First-principles data

When a neutral vacant boron site (site 2 of 2) in Al2BP3 (Cm, monoclinic) (calculated in a cell of 72 atoms) is calculated with DFT (LDA) (remark: doubtful), the net spin moment of the cell is 1.084 μB. When a chlorine-for-carbon substitution in copper(I) tetracyanoborate (P-43m, cubic) (1/16 substitution) is calculated with SCAN+rVV10, the net spin moment of the cell is 1 μB and the largest spin moment on one atom is 0.556 μB. When an yttrium-for-lead substitution in α-plumbic oxide (Pbcn, orthorhombic) (1/8 substitution) is calculated with DFT-r2SCAN, the net spin moment of the cell is 1 μB and the largest spin moment on one atom is 0.163 μB. When a neutral tellurium-on-gallium antisite defect (next to 3 Se and 1 Te) in Ga2Se2Te (Cc, monoclinic) (calculated in a cell of 40 atoms) is calculated with DFT-PBEsol, the net spin moment of the cell is 1 μB and the largest spin moment on one atom is 0.226 μB. When a cerium-for-yttrium substitution in M-yttrium orthotantalate (1/4 substitution) is calculated with MS0, the net spin moment of the cell is 1 μB and the largest spin moment on one atom is 0.878 μB. When B substituting for Zn (site 2 of 4) in Zn4S3Se (Pmc21) (1 in 16) is calculated with vdW-DF2 (remark: doubtful: the moment doesn't fit the electron count, so bands are partly filled on this k-mesh), the net spin moment of the cell is 0.636 μB and the largest spin moment on one atom is 0.097 μB. When a neutral W interstitial in W3MoS7Se (Pm) (24-atom cell) is calculated with DFT-PBEsol (remark: doubtful), the net spin moment of the cell is 0.000 μB and the largest spin moment on one atom is 0.000 μB. We ran DFT-PBEsol on a neutral vacant indium site (site 3 of 5) in Al2GaIn5As8 (Pm, monoclinic) (calculated in a cell of 32 atoms) (remark: doubtful) and found that its net spin moment of the cell is 0.408 μB and its largest spin moment on one atom is 0.092 μB. We ran AM05 on a gallium-for-mercury substitution in Hg2NaRbBr6 (R-3, rhombohedral) (1/8 substitution) and found that its net spin moment of the cell is 1 μB and its largest spin moment on one atom is 0.361 μB. We ran DFT-PBEsol on a boron-for-germanium substitution in zinc orthogermanate (I4_1/amd, tetragonal) (1/4 substitution) (remark: doubtful: the moment doesn't fit the electron count, so bands are partly filled on this k-mesh) and found that its net spin moment of the cell is 0.571 μB and its largest spin moment on one atom is 0.072 μB. When a neutral indium self-interstitial in Al5InAs6 (R3, rhombohedral) (calculated in a cell of 24 atoms) is calculated with DFT-HSE06 (remark: doubtful), the net spin moment of the cell is 0.250 μB and the largest spin moment on one atom is 0.013 μB. When Fe substituting for Ru in TiTa3RuCo7 (R3m) (1 in 4) is calculated with DFT-r2SCAN (remark: doubtful), the net spin moment of the cell is 42.96 μB. When a neutral vacant selenium site (site 3 of 5) in a sheet of Zr2Hf3Se10 (calculated in a cell of 30 atoms) is calculated with DFT-HSE06 (remark: doubtful: the k-mesh, or the interpolation on it, may be too coarse), the net spin moment of the cell is 0.000 μB and the largest spin moment on one atom is 0.048 μB. When a cadmium-for-indium substitution (next to 3 P and 1 Sb) in Al4In2P3Sb3 (P3m1, trigonal) (1/8 substitution) is calculated with DFT-r2SCAN (remark: doubtful: the moment doesn't fit the electron count, so bands are partly filled on this k-mesh), the net spin moment of the cell is 0.556 μB and the largest spin moment on one atom is 0.074 μB. We ran HISS on a vanadium-for-zirconium substitution in NbZr3Hf3N8 (R-3m, rhombohedral) (1/6 substitution) and found that its net spin moment of the cell is 1.144 μB and its largest spin moment on one atom is 2.151 μB. We ran DFT-r2SCAN on a neutral vacant strontium site (10-fold site) in Cr2Sr3O8 (C2, monoclinic) (calculated in a cell of 26 atoms) and found that its net spin moment of the cell is 2 μB and its largest spin moment on one atom is 0.872 μB. We ran r²SCAN+D3(BJ) on a neutral Sn vacancy (site 1 of 2) in TiSnS4 (P3m1) (36-atom cell) (remark: doubtful: the moment doesn't fit the electron count, so bands are partly filled on this k-mesh) and found that its net spin moment of the cell is 2.25 μB and its largest spin moment on one atom is 0.434 μB. We ran DFT-PBEsol on a selenium-for-gallium substitution (3-fold site) in iron trigallide (P4_2/mnm, tetragonal) (1/24 substitution) (remark: doubtful: the moment doesn't fit the electron count, so bands are partly filled on this k-mesh) and found that its net spin moment of the cell is 0.693 μB and its largest spin moment on one atom is 0.235 μB. We ran DFT-PBEsol on a tantalum-for-molybdenum substitution in MoYN3 (C2/c, monoclinic) (1/8 substitution) and found that its net spin moment of the cell is 0.926 μB and its largest spin moment on one atom is 0.264 μB. We ran rVV10 on neutral oxygen at an interstitial site in Mo2STe3 (P3m1, trigonal) (calculated in a cell of 36 atoms) (remark: doubtful) and found that its net spin moment of the cell is 0.249 μB and its largest spin moment on one atom is 0.038 μB. When a neutral nitrogen self-interstitial in GaIn6ScN8 (C2/m, monoclinic) (calculated in a cell of 32 atoms) is calculated with DFT-PBEsol (remark: doubtful), the net spin moment of the cell is 0.498 μB and the largest spin moment on one atom is 0.086 μB. When a neutral vacant fluorine site (site 2 of 6) in a sheet of MnAs2F12 (calculated in a cell of 45 atoms) is calculated with DFT-PBEsol, the net spin moment of the cell is 14 μB and the largest spin moment on one atom is 4.263 μB. When Zn substituting for Al in AlN (Fm-3m) (1 in 16) is calculated with DFT-HSE06 (remark: doubtful), the net spin moment of the cell is 1 μB. We ran vdW-DF-cx on a neutral vacant nitrogen site (3-fold site) in Hf3N2O3 (Cmc2_1, orthorhombic) (calculated in a cell of 32 atoms) and found that its net spin moment of the cell is 0.997 μB and its largest spin moment on one atom is 0.232 μB.